Calculated properties

hexagonal La2O3(0001) hydroxylated to 10.0 OH groups/nm², surface O atom (bonded to H and 2 La, and to Al of the adsorbate; donating an H bond to O; 0.2 Å above the adsorbate-free surface's top heavy atom) beside the adsorbed product of the step O-AlEt2* + H2O → O-AlEt(OH)* + C2H6 (earlier: AlEt3 monomer binds at O-H and loses Et as C2H6), coverage 0.83 per nm² by r²SCAN ΔSCF on r²SCAN+rVV10 geometries (remark: its lab check passed, but had no case like this; one of several forms of this termination; the surface is metastable, as it has a lower form; the product may have lower forms; a little less sure, as it converged slowly) → O 1s core-level binding energy (CLBE, from the surface's pre-adsorption vacuum level, aligned to one measured peak) 535.32 eV
AlN(0001) with 0.75 ML OH and 0.25 ML H2O together capping every top Al atom, surface O atom (bonded to 2 H and Al; donating an H bond to Br, donating an H bond to O; level with the adsorbate-free surface's top heavy atom) beside reacted HBr (split into Br (with no bond to the surface) and H (on O)), coverage 1.00 per nm² by PBEsol ΔSCF on r²SCAN+rVV10 geometries (remark: its lab check passed, but had no case like this; the slab has an unscreened polarization field; the surface is metastable, as it has a lower form; the slab's own field lowers the top's lines by roughly 0.55 eV against the substrate's; other products may be lower) → O 1s core-level binding energy (CLBE, from the surface's pre-adsorption vacuum level, aligned to one measured peak) 537.48 eV
α-cristobalite SiO2(101) with 4.9 single silanols per nm², surface O atom (bonded to Si, and to Zn of the adsorbate; 0.4 Å below the adsorbate-free surface's top heavy atom) beside the adsorbed product of the step O-ZnCl* + Sb(SiMe3)3 → O-Zn(Sb(SiMe3)2)* + SiMe3Cl (earlier: ZnCl2 binds at O-H and loses Cl as HCl), coverage 0.61 per nm² by HSE06 ΔSCF on r²SCAN+rVV10 geometries (remark: its lab check passed, but had no case like this; the product may have lower forms; less sure, as electrons probably drifted into a level that the hole pulls down) → O 1s core-level binding energy (CLBE, from the surface's pre-adsorption vacuum level, aligned to one measured peak) 536.19 eV, O 1s CLS relative to the substrate component -1.77 eV
bare Ru(0001) surface, O atom (bonded to C, and to Ru of the surface; one of 2 alike) of intact adsorbed Co(CO)3(NO), coverage 0.99 per nm² by PBEsol ΔSCF on r²SCAN+rVV10 geometries (remark: its lab check passed, but had no case like this; partly dissociated, with a bond stretched by over 18%) → E_B(O 1s) (E_F = 0, calibrated to one experimental line) 531.16 eV
bare Rh(111), O atom (bonded to C; O-C 1.15 Å; one of 2 alike) of intact adsorbed dicobalt hexacarbonyl tert-butylacetylene, coverage 1.01 per nm² by RPBE ΔSCF on r²SCAN+rVV10 geometries (remark: its lab check passed, but had no case like this; partly dissociated, with a bond stretched by over 18%; at best metastable, as a reacted form is lower; a charge-transfer final state, so the main line may lie higher) → E_B(O 1s) (E_F = 0, calibrated to one experimental line) 532.07 eV
bare monoclinic HfO2(-111), O atom (in C9H21O3Ti; bonded to C and Ti) of the adsorbed product of the step Ti(OiPr)4 → Ti(OiPr)3* + OiPr*, coverage 0.76 per nm² by PBEsol ΔSCF on r²SCAN+rVV10 geometries (remark: its lab check passed, but had no case like this; the product may have lower forms) → O 1s core-level binding energy (CLBE, from the surface's pre-adsorption vacuum level, aligned to one measured peak) 536.82 eV, O 1s CLS relative to the substrate component 1.17 eV
amorphous Si2N2O with surface densities of 1.7 NH2, 3.4 OH and 3.4 NH per nm², O atom (in HO2; bonded to H and O; accepting an H bond from O, donating an H bond to N) of the adsorbed product of the step NH2* + H2O2 → OOH* + NH3, coverage 0.85 per nm² by r²SCAN ΔSCF on r²SCAN+rVV10 geometries (remark: its lab check passed, but had no case like this; one small patch, and a learned potential made the glass; the surface is metastable, as it has a lower form; the product may have lower forms; less sure, as electrons probably drifted into a level that the hole pulls down) → O 1s core-level binding energy (CLBE, from the surface's pre-adsorption vacuum level, aligned to one measured peak) 538.66 eV, O 1s CLS relative to the substrate component 2.30 eV, ΔBE_final(O 1s) vs. substrate peak 0.47 eV
bare Al(111) surface, O atom (in C3NiO3; bonded to C; one of 3 alike) of the adsorbed product of the step Ni(CO)4 → Ni(CO)3* + CO*, coverage 0.91 per nm² by r²SCAN ΔSCF on r²SCAN+rVV10 geometries (remark: its lab check passed, but had no case like this; the product may have lower forms) → E_B(O 1s) (E_F = 0, calibrated to one experimental line) 532.95 eV